First-principles data

The band of the scissor of GeH2 bonded to Ge and Si (one mode per cell) at the reacting site after the step Ge2H6(g) → Ge2H5* + H* (at two bonded surface atoms (bare Si and bare Si)) on Si(110) slab with H atoms on the remaining surface sites (simulation cell of 1.3 nm²) was studied in r2SCAN+rVV10 (remark: not checked against measurements; the product may have lower forms), where its absolute IR intensity A per cell (E-field perpendicular to the surface) equals 6.4 km/mol.
The band of the S-H stretch of weakly hydrogen-bonded SH2 bonded to Zn (the highest in wavenumber of 4 such; one mode per cell) on zinc-blende ZnS(110) slab bearing two intact H2S, one SH and one H for every three surface Zn atoms (simulation cell of 1.2 nm²) was studied in r2SCAN+rVV10 (remark: not checked against measurements), where its absolute IR intensity A per cell (E-field perpendicular to the surface) equals 14 km/mol.
Within r2SCAN+rVV10, the band of the bend of OH bonded to two Hf (the higher in wavenumber of 2 such; 2 modes per cell) at the reacting site before the step O-H* + Si2Cl6 → O-Si(SiCl3)Cl2* + HCl (SiCl3 = trichlorosilyl) on hydroxyl-terminated monoclinic HfO2(-111) with 2.3 terminal and 2.3 bridged OH per nm² (simulation cell of 1.3 nm²) (remark: not checked against measurements) is found to have an absolute IR intensity A per cell (E-field perpendicular to the surface) of 2.0 km/mol.
The band of the bend of NH bonded to two Si (mixed with the antisymmetric Si-N stretch of NH bonded to two Si; the higher in wavenumber of 2 such; 2 modes per cell) at the reacting site after the step Mo(CO)6 → Mo(CO)5* + CO on β-Si3N4(0001) with surface densities of 6.0 nm⁻² for NH2 and 6.0 nm⁻² for NH (simulation cell of 1.5 nm²) was studied in DFT (PBEsol) (remark: not checked against measurements; the product may have lower forms), where its absolute IR intensity A per cell (E-field perpendicular to the surface) equals 23 km/mol.
The band of the C-O stretch of CO bonded to Ru (the higher in wavenumber of 2 such; one mode per cell) at the reacting site after the step O-Ru(C5H5)(CO)2* + H2O → O-Ru(OH)(CO)2* + CpH (earlier: RuCpEt(CO)2 binds at O-H and loses Et as C2H6) on SiO2(101) (α-cristobalite, 4.9 single silanols/nm²) (simulation cell of 1.6 nm²) was studied in DFT (PBEsol) (remark: not checked against measurements; the product may have lower forms), where its absolute IR intensity A per cell (E-field perpendicular to the surface) equals 220 km/mol.
The band of the wag of H bonded to Mo and Si (the higher in wavenumber of 2 such; one mode per cell) at the reacting site before the step SiH2Cl* → SiH2* + Cl* (earlier: SiH2Cl2 dissociates at its bond to Cl) on clean Mo(110) surface (simulation cell of 1.1 nm²) was studied in rev-vdW-DF2 (remark: not checked against measurements), where its absolute IR intensity A per cell (E-field perpendicular to the surface) equals 8.6 km/mol.
Within r2SCAN+rVV10, the band of the antisymmetric W-F stretch of F bonded to W (one mode per cell) at the reacting site before the step WF4* → WF3* + F* (earlier: WF6 dissociates at its bond to F, then the fragment gives F to the face) on clean Ru(0001) surface (simulation cell of 1.0 nm²) (remark: not checked against measurements) is found to have an absolute IR intensity A per cell (E-field perpendicular to the surface) of 0.2 km/mol.
Within rev-vdW-DF2, the band of the rock of CH3 bonded to C (mixed with the C-C stretch of CH3 bonded to C; the lower in wavenumber of 2 such; one mode per cell) at the reacting site before the step O-H* + O-SiH2(NEt2)* → (O)2SiH2* + HNEt2 (earlier: SiH2(NEt2)2 binds at O-H and loses NEt2 as HNEt2) on InGaZnO4 (amorphous, surface OH: 6.9 nm⁻²) (simulation cell of 1.2 nm²) (remark: not checked against measurements; one small patch, and a learned potential made the glass) is found to have an absolute IR intensity A per cell (E-field perpendicular to the surface) of 0.3 km/mol.